Calculated properties

Within r2SCAN ΔSCF on r2SCAN+rVV10 geometries, a Zn atom (in CH3Zn; bonded to C, and to 2 O of the surface) of the adsorbed product of the step O-H* + ZnMe2 → O-ZnMe* + CH4 on ZnO(0001) (wurtzite, hydroxylated, 5.6 bridging OH/nm²) (coverage 0.92 per nm²) (remark: its lab check passed, but had no case like this; the slab has an unscreened polarization field; the slab's own field lowers the top's lines by roughly 0.2 eV against the substrate's; the product may have lower forms) is found to have a XPS chemical shift of Zn 2p3/2 from the substrate component of 0.78 eV and a Zn 2p3/2 XPS shift due to initial-state effects, measured from the substrate's own peak of 0.84 eV.